DFT results

Calculations on half-Heusler CdLiAs (space group F$\bar{4}$3m, No. 216) (temperature: 300, grain: 50, mass of: Cd, mass: 65.4) with Boltzmann equation in r²SCAN, with Cd's mass set to 65.4 yield a relative coherence contribution to the lattice thermal conductivity at 300 K (BTE, r2SCAN, one element's mass changed) of 1 %, a Γ$_{4ph}$/Γ$_{total}$ of heat-carrying phonons at 300 K (r2SCAN, BTE, mass of one element changed) of 15 %, a phonon mean free path at 50% cumulative lattice thermal conductivity at 300 K (BTE, r2SCAN, one element's mass changed) of 121.5 nm, a lattice thermal conductivity along the a axis at 300 K from the Boltzmann transport equation in r2SCAN with the atomic mass of one element changed of 7.53 W/(m K), a κ$_L$ along b at 300 K (r2SCAN, phonon BTE, modified mass for one element) of 7.53 W/(m K) and a κ$_{ph}$ ∥ c (300 K, phonon BTE, DFT-r2SCAN, modified mass for one element) of 7.53 W/(m K).
With Boltzmann equation in r²SCAN, with Zn's mass set to 24.3, we obtain for orthorhombic LiZnVO4 (space group Cmcm) (temperature: 300, mass of: Zn, mass: 24.3) a relative coherence contribution to the lattice thermal conductivity at 300 K (BTE, r2SCAN, one element's mass changed) of 12 %, a Γ$_{4ph}$/Γ$_{total}$ of heat-carrying phonons at 300 K (r2SCAN, BTE, mass of one element changed) of 10 %, a phonon mean free path at 50% cumulative lattice thermal conductivity at 300 K (BTE, r2SCAN, one element's mass changed) of 12.0 nm, a lattice thermal conductivity along the a axis at 300 K from the Boltzmann transport equation in r2SCAN with the atomic mass of one element changed of 5.13 W/(m K), a κ$_L$ along b at 300 K (r2SCAN, phonon BTE, modified mass for one element) of 4.93 W/(m K) and a κ$_{ph}$ ∥ c (300 K, phonon BTE, DFT-r2SCAN, modified mass for one element) of 5.26 W/(m K).
With Boltzmann equation in r²SCAN, with K's mass set to 85.5, we obtain for GaKO$_2$ (space group Pna2$_1$, No. 33) (temperature: 300, mass of: K, mass: 85.5) a relative coherence contribution to the lattice thermal conductivity at 300 K (BTE, r2SCAN, one element's mass changed) of 28 %, a Γ$_{4ph}$/Γ$_{total}$ of heat-carrying phonons at 300 K (r2SCAN, BTE, mass of one element changed) of 21 % and a phonon mean free path at 50% cumulative lattice thermal conductivity at 300 K (BTE, r2SCAN, one element's mass changed) of 11.0 nm.
With Boltzmann equation in r²SCAN, with As's mass set to 209, we obtain for NaCaAs (space group F-43m) (temperature: 300, mass of: As, mass: 209.0) a relative coherence contribution to the lattice thermal conductivity at 300 K (BTE, r2SCAN, one element's mass changed) of 3 %, a Γ$_{4ph}$/Γ$_{total}$ of heat-carrying phonons at 300 K (r2SCAN, BTE, mass of one element changed) of 6 % and a phonon mean free path at 50% cumulative lattice thermal conductivity at 300 K (BTE, r2SCAN, one element's mass changed) of 32.1 nm.